First-principles data

FeNiSi2 (Pmn21)
functional: PBEsol
theoretical band gap E$_g$: 0.00 eV